MACE-MPA-0 (machine-learned potential) gives beta-W (-2.4% biaxial strain in the (110) plane) (remark: without LO-TO splitting) a top zone-centre optical mode of 223 cm-1.